When SrCl2O4 [Ccce] is calculated with r²SCAN+rVV10, the Cl–O nearest-neighbor distance is 1.57 angstrom and the Sr–O nearest-neighbor distance is 2.58 angstrom.
We ran r2SCAN on Al2GaPtSc3Ge2 [Amm2] and found that its number of 3d electrons per scandium atom in filled states is 1.9, its centre of gravity of the occupied Sc 3d states with respect to the Fermi energy is -2.48 eV, its number of 5d electrons per platinum atom in filled states is 8.9, its centre of gravity of the occupied Pt 5d states with respect to the Fermi energy is -4.83 eV, its number of 4s electrons per gallium atom in filled states is 1.1 and its centre of gravity of the occupied Ga 4s states with respect to the Fermi energy is -7.73 eV.